Simulation summary

We ran VASP (r²SCAN) on GaP containing 1×10¹⁷ Cd atoms/cm³ and strained by +0.5% and found that its dopant ionisation energy is 66.1 meV, its √⟨r²⟩ is 1.82 nm and its impurity freeze-out temperature is 210 K.
When Ge-doped GaAs (7.5×10¹⁴ cm⁻³) under +0.6% strain is calculated with VASP (r²SCAN), the dopant ionisation energy is 24.7 meV, the √⟨r²⟩ is 3.82 nm and the impurity freeze-out temperature is 54.3 K.
When SiC doped with phosphorus to 3×10¹⁶ cm⁻³ and strained by +0.6% is calculated with VASP (r²SCAN), the dopant ionisation energy is 44.1 meV, the √⟨r²⟩ is 2.96 nm and the impurity freeze-out temperature is 137 K.
When Si at +0.27% strain with dopant density N_Ga = 5 × 10¹⁶ cm⁻³ is calculated with VASP (r²SCAN), the dopant ionisation energy is 44.0 meV, the √⟨r²⟩ is 2.52 nm and the impurity freeze-out temperature is 144 K.
We ran effective-mass theory with HSE06 parameters and dopant level on 4×10¹³ cm⁻³ C-doped GaP with +0.5% lattice strain and found that its dopant ionisation energy is 46.2 meV and its √⟨r²⟩ is 2.43 nm.
When 4×10¹³ cm⁻³ Mg-doped GaP with +0.42% lattice strain is calculated with effective-mass theory with HSE06 parameters and dopant level, the dopant ionisation energy is 45.4 meV and the √⟨r²⟩ is 2.49 nm.
We ran effective-mass theory with HSE06 parameters and dopant level on GaP doped with beryllium to a concentration of 6×10¹⁵ cm⁻³ at a strain of +0.6% and found that its dopant ionisation energy is 44.5 meV and its √⟨r²⟩ is 2.50 nm.
When Si at −0.2% strain with dopant density N_Bi = 5 × 10¹⁶ cm⁻³ is calculated with VASP (r²SCAN), the dopant ionisation energy is 50.3 meV, the √⟨r²⟩ is 2.30 nm and the impurity freeze-out temperature is 135 K.
We ran VASP (PBEsol) on strained Si (ε = +0.4%) doped to N_Al = 2 × 10¹³ cm⁻³ and found that its dopant ionisation energy is 40.0 meV and its √⟨r²⟩ is 2.68 nm.
When 5×10¹³ cm⁻³ Be-doped InP with +0.6% lattice strain is calculated with VASP (r²SCAN), the dopant ionisation energy is 34.0 meV, the √⟨r²⟩ is 2.92 nm and the impurity freeze-out temperature is 47.4 K.
We ran VASP (r²SCAN) on GaAs doped with silicon to a concentration of 8×10¹⁵ cm⁻³ at a strain of +0.35% and found that its dopant ionisation energy is 25.0 meV, its √⟨r²⟩ is 3.87 nm and its impurity freeze-out temperature is 76.3 K.
When P-doped Si (3.5×10¹⁴ cm⁻³) is calculated with effective-mass theory with HSE06 parameters and dopant level, the dopant ionisation energy is 36.1 meV and the √⟨r²⟩ is 3.14 nm.
When strained Si:As (N_As = 1.3×10¹⁴ cm⁻³, ε = −0.4%) is calculated with VASP (r²SCAN), the dopant ionisation energy is 39.3 meV, the √⟨r²⟩ is 2.89 nm and the impurity freeze-out temperature is 51.1 K.
When InP doped with zinc to a concentration of 1×10¹⁵ cm⁻³ at a strain of +0.6% is calculated with VASP (r²SCAN), the dopant ionisation energy is 38.0 meV and the √⟨r²⟩ is 2.64 nm.
When 1×10¹³ cm⁻³ Cd-doped InP with +0.6% lattice strain is calculated with VASP (r²SCAN), the dopant ionisation energy is 42.1 meV, the √⟨r²⟩ is 2.42 nm and the impurity freeze-out temperature is 49.0 K.
We ran VASP (PBEsol) on 1.5×10¹³ cm⁻³ Hg-doped InP with +0.6% lattice strain and found that its dopant ionisation energy is 48.6 meV and its impurity freeze-out temperature is 58.2 K.
We ran VASP (PBEsol) on 1.5×10¹³ cm⁻³ Ca-doped InP with +0.6% lattice strain and found that its dopant ionisation energy is 25.7 meV and its impurity freeze-out temperature is 34.4 K.
When SiC doped with nitrogen to a concentration of 1×10¹⁵ cm⁻³ at a strain of +0.2% is calculated with VASP (r²SCAN), the dopant ionisation energy is 45.6 meV and the √⟨r²⟩ is 2.87 nm.
When GaAs with 2×10¹³ cm⁻³ Zn at +0.315% strain is calculated with VASP (PBEsol), the dopant ionisation energy is 21.2 meV, the √⟨r²⟩ is 4.56 nm and the impurity freeze-out temperature is 31.4 K.
When AlAs doped with beryllium to 5×10¹⁶ cm⁻³ and strained by −0.3% is calculated with VASP (PBEsol), the dopant ionisation energy is 76.8 meV, the √⟨r²⟩ is 1.74 nm and the impurity freeze-out temperature is 195 K.
When Si with 1×10¹⁷ cm⁻³ B at −0.55% strain is calculated with VASP (PBEsol), the dopant ionisation energy is 36.0 meV, the √⟨r²⟩ is 2.99 nm and the impurity freeze-out temperature is 145 K.
We ran VASP (PBEsol) on Cd-doped GaAs (1.3×10¹⁴ cm⁻³) under +0.315% strain and found that its dopant ionisation energy is 23.1 meV, its √⟨r²⟩ is 4.23 nm and its impurity freeze-out temperature is 41.1 K.
We ran VASP (r²SCAN) on InP with 1×10¹⁵ cm⁻³ C at +0.5% strain and found that its dopant ionisation energy is 38.2 meV, its √⟨r²⟩ is 2.65 nm and its impurity freeze-out temperature is 72.1 K.
We ran VASP (PBEsol) on 1×10¹³ cm⁻³ Zn-doped GaP with +0.5% lattice strain and found that its dopant ionisation energy is 50.3 meV, its √⟨r²⟩ is 2.28 nm and its impurity freeze-out temperature is 56.6 K.
We ran VASP (r²SCAN) on strained Si (ε = −0.1%) doped to N_Sb = 1 × 10¹³ cm⁻³ and found that its dopant ionisation energy is 35.9 meV, its √⟨r²⟩ is 3.12 nm and its impurity freeze-out temperature is 37.9 K.